Computed values

amorphous InGaZnO4, O atom (bonded to 1 In, 2 Ga and 1 Zn; to 1 In, 1 Ga and 1 Zn without the defect; 3.83 Å from the defect) at interstitial H (charge -1; as a hydroxyl; nearest metals Ga at 2.4 Å, Zn at 2.7 Å, In at 2.7 Å, Ga at 2.9 Å and Ga at 3.0 Å) by LAK on r²SCAN geometries (remark: such values missed their lab check; a learned potential made the glass; metals trap two of the electrons, and in HSE06 such forms are almost never as stable as charge +1; includes a lasting rearrangement of the glass; the sign means little, as η is near 1) => NQCC C_Q for ¹⁷O -1.59 MHz